Calculated properties

When tetragonal Au2BrCl (I4_1md) is calculated with r2SCAN+D4, the ΔH_f is -0.21 eV per atom.